DFT results

Q: What does r2SCAN+rVV10 with HSE06 band edges give for the tetragonal SrZnF4(112)/rhombohedral Sr2NI(0001) heterointerface?
A: The band offset VBM(SrZnF4) − VBM(Sr2NI) is -4.42 eV and the band offset CBM(SrZnF4) − CBM(Sr2NI) is 0.44 eV.

Q: What does r2SCAN+rVV10 give for SnO monolayer on a Td-WTe2 electrode?
A: The work per unit area to rigidly separate the interface is 0.204 J m⁻², the vertical distance between the monolayer and the surface is 3.728 angstrom, the contact work function is 4.697 eV and the vacuum level (VL) shift due to the added sheet is -0.022 eV.

Q: What does a dielectric-dependent hybrid + spin-orbit coupling give for the β-AlGaO3/β-Al0.5Ga1.5O3 interface on a (−201) β-Ga2O3 substrate (remark: this method failed a lab check: barrier for holes)?
A: The band offset VBM(β-AlGaO3) − VBM(β-Al0.5Ga1.5O3) is -0.153 eV.

Task: estimate the r2SCAN+rVV10 with HSE06 band edges result for the SnSe(100) [Pnma]/cubic ZrO2(111) heterointerface.
Answer: band offset VBM(SnSe) − VBM(ZrO2) 2.95 eV and band offset CBM(SnSe) − CBM(ZrO2) -1.06 eV

Task: estimate the r2SCAN+rVV10 with HSE06 band edges result for the tetragonal CuGaS2(110)/orthorhombic YAlO3(100) heterointerface.
Answer: band offset VBM(CuGaS2) − VBM(YAlO3) 3.17 eV and band offset CBM(CuGaS2) − CBM(YAlO3) -2.00 eV

Task: estimate the HSE06 result for Pd_Co at the 7-fold CoSi2(001)/Si(001) interface (1.69×10¹⁴ per cm²) (remark: an idealized interface; the same calculation in r2SCAN failed its lab check).
Answer: change in n-type Schottky barrier height (doped − undoped) -0.06 eV

Task: estimate the r²SCAN result for P in Ag.
Answer: stacking-fault energy slope -2.195 mJ/m² per at.%, stacking fault energy at zero solute concentration 18.212 mJ/m² and lattice volume expansion per solute atom -1.356 Å^3

Task: estimate the r2SCAN+rVV10 with HSE06 band edges result for P63/mmc MoTe2(0001) on R-3 La4Ti3O12(0001).
Answer: band offset VBM(MoTe2) − VBM(La4Ti3O12) 1.22 eV and band offset CBM(MoTe2) − CBM(La4Ti3O12) -2.06 eV

Task: estimate the a dielectric-dependent hybrid + spin-orbit coupling result for β-AlGaO3/β-Al0.5Ga1.5O3 on β-Al0.5Ga1.5O3(001).
Answer: band offset CBM(β-Al0.5Ga1.5O3) − CBM(β-AlGaO3) -0.512 eV, calculated energy gap of β-AlGaO3 6.190 eV and calculated energy gap of β-Al0.5Ga1.5O3 5.547 eV

Q: What does r2SCAN+rVV10 give for orthorhombic AlGaN2(010) on top of cubic Ni(100) (remark: this method missed its lab check)?
A: The total (electronic + ionic) out-of-plane dielectric constant of the film is 8.77.

Task: estimate the HSE06 + spin-orbit coupling result for Cd0.6875Mg0.3125Se/CdS0.375Se0.625 on Cd0.6875Mg0.3125Se(001).
Answer: band offset CBM(CdS0.375Se0.625) − CBM(Cd0.6875Mg0.3125Se) -0.326 eV, band offset VBM(Cd0.6875Mg0.3125Se) − VBM(CdS0.375Se0.625) -0.056 eV, calculated energy gap of Cd0.6875Mg0.3125Se 1.956 eV and calculated energy gap of CdS0.375Se0.625 1.575 eV

Task: estimate the r²SCAN result for ScIn3 in contact with 4H-SiC(000-1).
Answer: interfacial energy γ 1.15 J m⁻²